DFT results

DFT-PBEsol predicts that rhombohedral GaN2Sc (space group R-3m) (pressure: 4 GPa) has a lattice constant a of 3.091 Å, a lattice constant c of 14.68 Å, a density of 5.851 g/cm³, a mean distance to the nearest neighbour of 2.151 Å, a shortest distance from Sc to its first shell of neighbours of 2.191 Å and a longest distance from Sc to its first shell of neighbours of 2.191 Å. PBE+D3(BJ) predicts that rhombohedral AlGaO3 (space group R3m) has a lattice constant a of 3.019 Å, a lattice constant c of 19.75 Å, a density of 4.623 g/cm³, a mean distance to the nearest neighbour of 1.859 Å, a shortest distance from Ga to its first shell of neighbours of 1.840 Å and a longest distance from Ga to its first shell of neighbours of 1.840 Å. In experiments on NTi (Fm-3m) at ambient pressure, a = 4.23 Å. In experiments on NTi (face-centred cubic, Fm-3m) at ambient pressure, the density is 5.43 g/cm³. DFT-PBEsol gives rock-salt NTi (pressure: 3 GPa) a lattice constant a of 4.190 Å, a density of 5.585 g/cm³, a mean distance to the nearest neighbour of 2.095 Å, a shortest distance from Ti to its first shell of neighbours of 2.095 Å, a longest distance from Ti to its first shell of neighbours of 2.095 Å and a change in volume of -0.967 %. As measured, InP (F-43m) has a = 5.87 Å (cubic, single crystal) and a density of 4.8 g/cm³ (zincblende). DFT-PBEsol gives zinc-blende InP a lattice constant a of 5.874 Å, a density of 4.779 g/cm³, a mean distance to the nearest neighbour of 2.543 Å, a shortest distance from P to its first shell of neighbours of 2.543 Å and a longest distance from P to its first shell of neighbours of 2.543 Å. In the lab, BeSe (sphalerite, F-43m) at ambient pressure shows a = 5.139 Å (298 K) and a density of 4.315 g/cm³. DFT-PBEsol predicts that zinc-blende BeSe (space group F-43m) (pressure: 12 GPa) has a lattice constant a of 4.940 Å, a density of 4.847 g/cm³, a mean distance to the nearest neighbour of 2.139 Å, a shortest distance from Be to its first shell of neighbours of 2.139 Å, a longest distance from Be to its first shell of neighbours of 2.139 Å and a change in volume of -11.25 %. In experiments on BaS (Fm-3m), a = 6.38 Å (cF8) and the density is 4.25 g/cm³. DFT (r2SCAN) predicts that rock-salt BaS has a lattice constant a of 6.422 Å, a density of 4.249 g/cm³ and a mean distance to the nearest neighbour of 3.211 Å. DFT-PBEsol gives trigonal AlN2Y (space group P3m1) (+2% equibiaxial strain in (0001)) a lattice constant a of 3.529 Å, a lattice constant c of 5.311 Å, a density of 4.172 g/cm³, a mean distance to the nearest neighbour of 1.986 Å, a shortest distance from Y to its first shell of neighbours of 2.148 Å and a longest distance from Y to its first shell of neighbours of 2.332 Å. Measurements on CZr (Fm-3m) find a = 4.696 Å (cubic, 298 K) and a density of 6.51 g/cm³ (cubic, NaCl-type, X-ray density). DFT-PBEsol gives rock-salt CZr a lattice constant a of 4.671 Å, a density of 6.728 g/cm³, a mean distance to the nearest neighbour of 2.336 Å and a mean distance from C to its 6 nearest neighbours of 2.336 Å.